Computed values

According to r2SCAN+rVV10, a free-standing (001) film of 6 cation layers cut from monoclinic (P21/c) Hf0.5Zr0.5O2 (Hf and Zr in alternate planes, 2×1 cell, bare, doped with 1 Ca for Hf and 1 O vacancy per 53 Å² cell, dopants in the outermost cation layer at the face with the lower vacuum level before doping) (remark: not checked against measurements) has a solution energy per Ca, taking up rock-salt CaO and giving off monoclinic HfO2 of -0.921 eV per Ca and a Δ(ΔE_vac) on doping (higher minus lower vacuum-level face of the undoped film) of 0.95 eV.

According to LDA on r2SCAN+rVV10 geometries, a substrate-free ultrathin film of anatase-type TiO2 (parent space group I41/amd, (101) orientation, 6 cation layers) (2 × 1 lateral supercell, no passivation, Ca_Ti ×1 and V_O ×1 per 39 Å² cell, dopants in the outermost cation plane) (remark: not checked against measurements) has a solution energy (taking up rock-salt CaO and giving off rutile TiO2) of 0.306 eV per Ca and a change in the vacuum level difference across the slab relative to the undoped slab (surface closer to the dopants minus surface farther away) of -1.44 eV.